First-principles data

SiO$_2$ (amorphous, 4.1 surface OH per nm²), C atom (in a molecule with no bond to the surface; bonded to 3 H and C) of intact adsorbed BuPO3H2, coverage 0.69 per nm² | PBEsol ΔSCF on r2SCAN+rVV10 geometries (remark: not checked against measurements; one small patch, and a learned potential made the glass; the surface is metastable, as it has a lower form) | core-level C 1s binding-energy shift (relative to C bonded to 3 H and C in gaseous BuPO3H2): -0.91 eV